Computed values

1. InBiSb₂Te₆ (Imm2): r²SCAN lattice constant a 4.438 Å, b lattice parameter 6.312 Å, c-axis lattice parameter 23.15 Å, crystal density 6.826 g/cm3, average nearest-neighbor distance 3.102 Å, shortest center-to-vertex distance in the In coordination polyhedron 3.166 Å
2. Fe13Co2 (C2/m): r²SCAN lattice constant a 12.09 Å, b lattice parameter 4.036 Å, c-axis lattice parameter 7.404 Å, crystal density 8.068 g/cm3, average nearest-neighbor distance 2.452 Å, β (conventional cell) 105.9 degrees
3. Pb4GeSi7 (P3m1): r²SCAN (remark: doubtful: the cell's symmetry or starting geometry may have kept it from a lower structure) lattice constant a 3.800 Å, c-axis lattice parameter 25.23 Å, crystal density 5.779 g/cm3, average nearest-neighbor distance 2.519 Å, shortest center-to-vertex distance in the Pb coordination polyhedron 2.702 Å, maximum first-shell bond length around lead 3.456 Å
4. C₂H₃AuClN (P2₁/m), at 0.5 GPa: r2SCAN+D3(BJ) lattice constant a 3.851 Å, b lattice parameter 6.076 Å, c-axis lattice parameter 9.053 Å, crystal density 4.292 g/cm3, average nearest-neighbor distance 1.358 Å